[r²SCAN+rVV10] otherwise H-terminated Si(110), band of the Si-H stretch of SiH bonded to two Cl and Si (one mode per cell) at the reacting site after the step SiHCl3(g) → SiHCl2* + Cl* (at two bonded surface atoms (bare Si and bare Si)), cell area 1.3 nm² (remark: the product may have lower forms): mean length of the stretching bonds = 1.473 Å, Cartesian force constant between the bond's two atoms (along the bond) = 17.7 eV/Å²
[PBE0-D3(BJ)/SMD//B3LYP-D4] aqueous-phase reaction of two molecules of HF with the Si model cluster Si(SiH3)(OH)2-SiH3 that breaks the Si–Si bond, associative route in 1 M pre-associated etchant with 3 extra explicit solvent waters, an alternative to the lowest-lying route located (remark: this method missed its lab check): Gibbs energy barrier at 25 °C (largest rise from the reactants or any minimum reached first) = 81.1 kJ/mol
[r2SCAN] polar orthorhombic (Pca21) ZrO2 with Y on 6.25% of the cation sites and compensating vacancies on 1.56% of the O sites, clamped to the polar phase's (001) plane at -1% biaxial strain, in its own lowest orientation, one quasi-random Zr30Y2O63 cell (remark: not checked against measurements): energy relative to the polar Pca21 film = 0.0 meV per formula unit
[r²SCAN-D4//ωB97X-D3(BJ)] gaseous RhO(acac)(CO), acac: acetylacetonate (remark: the singlet is spin-contaminated, so the true gap may be twice this): energy of the singlet relative to the triplet = 31.4 kJ/mol
[scalar-relativistic CCSD(T)] isolated neutral Ge–Rb atom pair, lowest state identified, atoms colliding head-on, vs. initial relative kinetic energy (remark: not checked against measurements): distance of closest approach (at 1 eV) = 2.293 Å, distance of closest approach (at 3 eV) = 2.066 Å, distance of closest approach (at 10 eV) = 1.720 Å, distance of closest approach (at 30 eV) = 1.414 Å, distance of closest approach (at 100 eV) = 1.095 Å, distance of closest approach (at 300 eV) = 0.833 Å
[DD-r²SCAN] monoclinic InGaZnO4 (P2/m, No. 10), missing Ga atom adjacent to a Sn atom occupying an In lattice site, cation-ordered supercell, global-minimum configuration found per charge state (remark: not checked against measurements): relaxation volume (charge -2, Fermi level at the valence band top) = 2.2 Å³, relaxation volume (charge -2, Fermi level at the conduction band bottom) = -5.2 Å³, slope of the formation energy with tensile biaxial strain in the (001) plane (charge -2, Fermi level at the valence band top) = -166 meV/%, slope of the formation energy with tensile strain under uniaxial stress along [100] (charge -2, Fermi level at the valence band top) = -16 meV/%
[harmonic transition-state theory on optB88-vdW//rev-vdW-DF2] reaction of adsorbed cyclo[C(CHCH2)CHCHCHCH] with adsorbed O to adsorbed cyclo[C(CHCH)CHCHCHCH] and OH on Ru(10-11) (remark: the same calculation in rev-vdW-DF2 missed its lab check on barriers): log10 of the forward rate constant in s⁻¹ (200 °C, per site at unit coverages) = -1.1, log10 of the forward rate constant in s⁻¹ (300 °C, per site at unit coverages) = 1.4, log10 of the forward rate constant in s⁻¹ (400 °C, per site at unit coverages) = 3.1, log10 of the backward rate constant in s⁻¹ (300 °C, per site at unit coverages) = 4.3
[HSE06] α-Al2O3 (R-3c, No. 167), P atom occupying an O lattice site, total magnetic moment 1 μB for q = 0 and 0 μB for q = -1 (remark: such barriers missed their lab check, and real ones can be far lower): classical capture barrier from the configuration-coordinate curves (electron capture at charge 0) = 1.35 eV, Marcus capture barrier (electron capture at charge 0) = 1.38 eV, classical capture barrier from the configuration-coordinate curves (hole capture at charge -1) = 2.49 eV, Marcus capture barrier (hole capture at charge -1) = 2.17 eV
[r²SCAN+rVV10] α-cristobalite SiO2(101) with single silanols (one OH per surface Si) at 4.9 per nm², reaction O-HfCl3* + N2H4 → O-HfCl2(NHNH2)* + HCl (co-reactant's ligand exchange; following O-H* + HfCl4 → O-HfCl3* + HCl; the grafted Hf is bonded to one O and one OH of the surface), 1.63 nm² surface cell (remark: the saddle may be that of another motion): zero-point correction to the activation barrier (from the adsorbed state) = -0.17 eV, zero-point correction to the transition-state energy (relative to the separated reactants) = -0.07 eV
[r2SCAN] P21/c ZrO2 with 12.5% of the cations replaced by Gd and 12.5% by Ta, zero stress, one Zr24Gd4Ta4O64 special quasirandom structure (SQS) (remark: not checked against measurements): shortest edge of the pseudocubic cell = 5.169 Å, middle edge of the pseudocubic cell = 5.257 Å, longest edge of the pseudocubic cell = 5.339 Å
[HSE06] monoclinic HfO2, interstitial Co atom, total magnetic moment 2 μB for q = +1 and 1 μB for q = 0, metastable configuration at q = +1 (remark: the host also self-traps holes; such energies were too low in their lab check): vertical emission energy if radiative (hole capture at charge 0) = 3.21 eV
[r²SCAN+rVV10 on rescaled rev-vdW-DF2 geometries] Al3Ti(110) slab with one Ta atom substituted at the Ti site 4.0 Å below its Al-terminated surface (remark: the same calculation in rev-vdW-DF2 missed its lab check on pure metals): substitution energy (Ta taken from solid Ta, Ti returned to solid Ti) = 0.21 eV
[r2SCAN] polar Pca2₁ Hf0.5Zr0.5O2 containing Gd on 6.25% of cation sites together with compensating O-site vacancies on 1.56% of O sites, (001) film, -1% biaxial strain, Hf15Zr15Gd2O63 SQS cell, single domain, axis 1 = long axis, axis 3 ∥ P (fluorite reference) (remark: not checked against measurements): piezoelectric constant d33,f of a clamped film (along its normal) = -2.76 pm/V
[HSE06 on r²SCAN geometries] amorphous In-Zn-O with In:Zn = 5:1, In atom (bonded to 5 O; 3.80 Å from the defect) at an O vacancy holding two H (charge +2; as one H on metal and a hydroxyl; the missing O was bonded to 4 In and 1 Zn; nearest metals Zn at 2.0 Å, In at 2.3 Å, In at 2.6 Å, In at 2.7 Å and In at 2.8 Å) (remark: such values missed their lab check, which had only other elements; a learned potential made the glass): quadrupole coupling C_Q of ¹¹⁵In = -290 MHz
[r²SCAN-D4//ωB97X-D3(BJ)] gaseous ZrCl(OMe), name: chloro(methoxo)zirconium (remark: not checked against measurements): anion vertical detachment energy = 0.82 eV
[scalar-relativistic r²SCAN] isolated neutral Mn–Sb atom pair, lowest electronic state found, unrestricted calculation: net number of unpaired spins (1.6 Å apart) = 6
[r²SCAN+rVV10] HfO2 in the tetragonal P42/nmc phase with 6.25% carbon substitution on the cation sublattice, zero stress, one Hf30C2O64 special quasirandom structure (SQS) (remark: the tetragonal cell is distorted, and is tetragonal only on average): mean Bader charge of C = 2.36 e, mean Bader charge of Hf = 2.73 e, mean Bader charge of O = -1.36 e
[PBEsol] tetragonal-phase MoSi2(110) / TiN(111) (Ti-terminated) coincidence interface containing interstitial F, one impurity atom per 0.71 nm², near-coincidence match of 4:9 surface cells, in-plane rotation 0.1°, misfit accommodated by straining TiN 0.9% and 0.6% (remark: not checked against measurements; an idealized interface, with no sites tried inside the TiN): segregation energy from an interstitial site in bulk MoSi2 (negative if bound) (most stable site) = -4.21 eV
[optB88-vdW//rev-vdW-DF2] Cu(hfac)2 adsorbed on Al-terminated θ-CuAl2(001) precovered with 0.5 hfac per nm², 1.83 nm² cell, hfac: hexafluoroacetylacetonate (remark: the same calculation in rev-vdW-DF2 missed its lab check on clean surfaces; an adsorbed state may be short-lived; it may split as it lands): adsorption energy (negative if bound) = -6.28 eV, change in adsorption energy from the clean surface (positive if weaker) = 0.31 eV
[PBEsol on r²SCAN+rVV10 geometries] a free-standing (112) film of 8 cation layers cut from tetragonal (P42/nmc) Hf0.5Zr0.5O2, indexed on a 3.6 × 3.6 × 5.2 Å cell, Hf and Zr in alternate planes, with 3 × (O added as a peroxide) on each face per 37 Å² cell (remark: not checked against measurements; it may have no barrier to the lower form; only metastable): surface energy (mean of both faces, relative to the crystal and free O2 at 0 K) = 1.88 J/m2, energy relative to the bulk monoclinic (P21/c) phase and free O2 at 0 K = 645.2 meV per cation, magnitude of the difference between its faces' vacuum levels = 0.22 eV
[harmonic transition-state theory on optB88-vdW//rev-vdW-DF2] reaction Rh(acac)(CO)2* → Rh(acac)(CO)* + CO* on Rh(211), acac: acetylacetonate (remark: the same calculation in rev-vdW-DF2 missed its lab check on barriers): log10 of the forward rate constant in s⁻¹ (200 °C) = 12.0, log10 of the forward rate constant in s⁻¹ (300 °C) = 12.2, log10 of the forward rate constant in s⁻¹ (400 °C) = 12.3, log10 of the backward rate constant in s⁻¹ (300 °C, per site at unit coverages) = 9.4, log10 of the reaction probability per collision from the gas (300 °C) = 0.0
[CCSD(T)//ωB97X-D3(BJ)] dissociative ionization of gaseous Ir(PH3) to Ir + PH3⁺ + 2 e⁻ by electron impact (remark: not checked against measurements; includes a large, rough spin-orbit shift): thermochemical threshold energy at 0 K = 11.99 eV
[ωB97M-V with measured sublimation enthalpies and rev-vdW-DF2's formation energy of the solid] the reaction 3 Al(CH3)3(g) + 1/2 [ScCl3]2(g) → Al3Sc(s) + 3 C2H6(g) + 3 CH3Cl(g) (remark: this method missed its lab check): reaction enthalpy at 298 K = 2.97 eV
[r2SCAN] cubic Cu (Fm-3m, No. 225), substitutional Na: Bader charge of Na = 0.74 e, magnetic moment of Na = 0.0 μB, relaxation volume = 7.3 Å³, shortest Na-Cu distance = 2.61 Å